| compound | system | functional | remark | result |
|---|---|---|---|---|
| singly H-occupied O vacancy in amorphous In2O3 (150-atom supercells) | mean value over the sites | DD-PBE0 + transition-state theory with r2SCAN prefactors | a learned potential made the glass; not checked against measurements; only 5 of 12 sites gave a value; in r2SCAN it would probably ionise first at some sites | log10(rate/s⁻¹) at T = 100 °C, hydroxyl formation from H bound to metal, lowest-barrier hop, defect charge +1 0.1; log10(rate/s⁻¹) at T = 250 °C, hydroxyl formation from H bound to metal, lowest-barrier hop, defect charge +1 3.9; log10(rate/s⁻¹) at T = 400 °C, hydroxyl formation from H bound to metal, lowest-barrier hop, defect charge +1 6.0 |
| interstitial O in amorphous InGaZnO4 (cooled at 3 K/ps) | mean over sites | HISS + transition-state theory with r2SCAN prefactors | a learned potential made the glass; not checked against measurements; it may sooner change its charge at most sites; a lower hop is often missed | log10 of the lowest-barrier hop rate per second, charge 0, O-O bond passing to another pair of O, at 100 °C -8.8; log10 of the lowest-barrier hop rate per second, charge 0, O-O bond passing to another pair of O, at 250 °C -2.5; log10 of the lowest-barrier hop rate per second, charge 0, O-O bond passing to another pair of O, at 400 °C 1.0 |